- tetragonal Ag3 Ca1 Ge1 (space group P4/nmm, tetragonal): r²SCAN+rVV10 heat of formation -0.2 eV per atom
- Zr2Se2S (space group Fddd): r²SCAN+rVV10 heat of formation -1.7 eV per atom